Computed values

- tetragonal Nb3Ga2 (P4/mbm): r2SCAN magnetization M 0.00 μ_B/atom
- orthorhombic LiSbN2 (Pmc21): HSE06 computed bandgap 2.23 eV
- tetragonal Tl2CdSiSe4 (I-42m): r2SCAN high-frequency dielectric constant 7.97
- rhombohedral Si2OBr6 (R-3): HSE06 computed minimum direct band gap 5.46 eV
- orthorhombic lithium tetrabromozincate (Pmn21): r2SCAN+rVV10 mass density 3.56 g/cm3, E_coh 2.96 eV atom⁻¹
- tetragonal In4AlF7 (I-4): optB86b-vdW ΔH_f -2.33 eV atom⁻¹
- hexagonal NaSrP (P63/mmc): r2SCAN+rVV10 mass density 3.16 g/cm3, E_coh 3.12 eV atom⁻¹
- half-Heusler ScNiSb (F-43m): r2SCAN ΔH_f -0.99 eV atom⁻¹
- triclinic Ag2InRhF8 (P-1): r2SCAN+rVV10 ΔH_f -1.94 eV atom⁻¹
- orthorhombic KCu2VSe4 (Ama2): r2SCAN computed minimum direct band gap 1.09 eV
- rhombohedral LiCrSe2 (R-3m): r2SCAN mass density 4.85 g/cm3, energy above the lowest-energy combination of other phases 18 meV per atom, E_coh 3.63 eV atom⁻¹
- tetragonal Rh5Cd2ZnB2 (P4/mbm): a learned potential, quasi-harmonic to first order, on a structure that the potential relaxed and DFT didn't thermal expansion coefficient along the c axis at room temperature from a machine-learned potential 8.8 ppm/°C
- tetragonal LuIrC (P42/mmc): r2SCAN+rVV10 solar-weighted absorptance of a planar surface 45 %, plasmonic FOM (−Re ε/Im ε) at 633 nm 0.00, optical reflectance for 633 nm light 48 %, reflectance difference between polarizations at 633 nm 13 points
- rhombohedral In3AsSe3 (R3m): r2SCAN+rVV10 energy above the lowest-energy combination of other phases 1 meV per atom
- CuSe2 (Pnnm): linear response in PBEsol electron-phonon coupling constant λ 0.49
- orthorhombic tantalum monoboride (Cmcm): PBEsol square-wire resistivity ρ (w = 8 nm, T = 300 K) 22.0 uOhm cm
- cubic PtGeTe (P213): r2SCAN+rVV10 average volume per atom 20.6 Å^3/atom
- monoclinic Rb2ZnGeSe4 (P21): r2SCAN+rVV10 average volume per atom 29.6 Å^3/atom
- monoclinic Cd3PI2Br (Pm): HSE06+D3 average volume per atom 33.0 Å^3/atom
- orthorhombic CaPdIn4 (Cmcm), NSP calculation: r2SCAN+rVV10 mass density 7.22 g/cm3, E_coh 3.41 eV atom⁻¹, density of states at the Fermi level 0.318 per eV per atom
- rhombohedral NaSr2Rh (R-3m): r2SCAN average volume per atom 39.6 Å^3/atom
- orthorhombic KAuS (Cmcm): r2SCAN+rVV10 with independent particles and HSE06's gap independent-particle electronic dielectric constant 4.88, reciprocal dispersive power 13.5, polarization anisotropy of the absorption onset 0.42 eV, maximum theoretical power conversion efficiency (PCE) of a solar absorber layer 500 nm thick 1.7 %, α at λ = 589 nm 0.00 per μm
- cubic FeRh2Zn (Fm-3m): r2SCAN ΔH_f -0.40 eV atom⁻¹
- tetragonal La4Pt2Au (I-42d): r2SCAN ΔH_f -0.98 eV atom⁻¹